bare ruthenium(0001), dicarbonyl(cyclopentadienyl)(ethyl)ruthenium adsorbed on a full inhibitor layer of butanethiol (bound by BuSH → C4H9S* + ½ H2; 5.7 per nm²), 1.57 nm² cell, gas at 10 Pa; transition-state theory on rev-vdW-DF2//r²SCAN+rVV10 (remark: not checked against measurements; with estimated vibrations); log10 of the equilibrium fractional coverage by the intact molecule, ignoring reactions (250 °C): -12.0
a-SiO2 (4.1 OH/nm²), bis(dimethylamino)dimethylsilane adsorbed, 1.45 nm² cell, gas at 10 Pa; transition-state theory on HSE06-D3(BJ)//r²SCAN+rVV10 (remark: not checked against measurements; one patch of a glass that a learned potential made; the slab has a lower form); log10 of the equilibrium fractional coverage by the intact molecule, ignoring reactions (250 °C): -4.3
amorphous Si3N4 surface with 4.3 NH2 nm⁻² and 4.3 NH nm⁻², 1-hexyne adsorbed, 1.16 nm² cell, gas at 10 Pa; transition-state theory on optB88-vdW//r²SCAN+rVV10 (remark: not checked against measurements; one patch of a glass that a learned potential made; the slab has a lower form); log10 of the equilibrium fractional coverage by the intact molecule, ignoring reactions (250 °C): -5.4
bare W(110), (dimethylamino)dimethyl(octyl)silane adsorbed, 1.48 nm² cell, gas at 10 Pa; transition-state theory on r²SCAN+rVV10 (remark: crowded by its periodic images); log10 of the equilibrium fractional coverage by the intact molecule, ignoring reactions (250 °C): 0.0
clean TiN (100) facet, tetrakis(dimethylamido)hafnium adsorbed on a full inhibitor layer of pyridine (bound by pyridine → C5H4N* + ½ H2; 4.5 per nm²), less one molecule per cell,, 1.78 nm² cell, gas at 10 Pa; transition-state theory on rev-vdW-DF2//r²SCAN+rVV10 (remark: not checked against measurements; its electronic state is in doubt; with estimated vibrations); log10 of the equilibrium fractional coverage by the intact molecule, ignoring reactions (250 °C): -10.4
amorphous Al2O3 with 7.2 OH per nm², H2 adsorbed on a full inhibitor layer of pivalic acid (bound by tBuCOOH + OH* → C5H9O2* + H2O; 3.6 per nm²), 1.11 nm² cell, gas at 10 Pa; transition-state theory on HSE06-D3(BJ)//r²SCAN+rVV10 (remark: r2SCAN+rVV10 missed its lab check on layers' densities and losses; one patch of a glass that a learned potential made; the slab has a lower form); log10 of the equilibrium fractional coverage by the intact molecule, ignoring reactions (250 °C): -7.0
a-HfO2 (6.7 OH/nm²), acetylacetone (enol) adsorbed, 1.19 nm² cell, gas at 10 Pa; transition-state theory on optB88-vdW//r²SCAN+rVV10 (remark: not checked against measurements; one patch of a glass that a learned potential made); log10 of the equilibrium fractional coverage by the intact molecule, ignoring reactions (250 °C): -0.9